First-principles data

HSE06+D3 run on In3GaAl2Te6 (Cm) finished: atomic volume = 34 A^3/atom
HSE run on BaPbMgF6 (Cmcm) finished: atomic volume = 14 A^3/atom
HSE run on Zr2S (P-3m1) finished: atomic volume = 20 A^3/atom
CHGNet 0.3.0 (machine-learned potential) run on SrFeO2Cl (C2/m) (remark: not the ground state) finished: atomic volume = 19 A^3/atom